DFT results

Within MS2, hexagonal vanadium diboride is found to have an electronic density of states near the Fermi level (within about 0.2 eV) of 0.401 states/eV per atom and a mean magnitude of the group velocity on the Fermi surface of 4.964 10⁵ m/s.
Within GGA-PBE, PdNiGeSi (110) in Pmm2, No. 25 (7.0-Å-thick slab) is found to have an electronic density of states near the Fermi level (within about 0.2 eV) of 0.368 states/eV per atom.
Within LDA, rhodium silicide (010) in P21/c, No. 14 (9.2-Å-thick slab) is found to have an electronic density of states near the Fermi level (within about 0.2 eV) of 0.314 states/eV per atom.
Within GGA-PBE, Ti2CN (11-20) in R-3m, No. 166 (7.5-Å-thick slab) is found to have an electronic density of states near the Fermi level (within about 0.2 eV) of 0.364 states/eV per atom.
Within revPBE, TiRuO4 (010) in Cmmm, No. 65 (10.0-Å-thick slab) is found to have an electronic density of states near the Fermi level (within about 0.2 eV) of 0.498 states/eV per atom, a spin polarization near E_F of -23.19 % and a highest spin moment of any atom of 1.079 μB.
Within GGA-PBEsol, Li2AgSn (110) in F-43m, No. 216 (4.7-Å-thick slab) is found to have an electronic density of states near the Fermi level (within about 0.2 eV) of 0.415 states/eV per atom.
Within GGA-PBEsol, SrGaAl (11-20) in P-6m2, No. 187 (6.6-Å-thick slab) is found to have an electronic density of states near the Fermi level (within about 0.2 eV) of 1.048 states/eV per atom.
WNi in P4/mmm was studied in GGA-PBEsol, where its electronic density of states near the Fermi level (within about 0.2 eV) equals 0.906 states/eV per atom and its mean magnitude of the group velocity on the Fermi surface equals 4.204 10⁵ m/s.